platinum germanide Pt3Ge (space group C2/m, No. 12)
functional: DFT (r2SCAN)
density of states at the Fermi level: 0.18 per eV per atom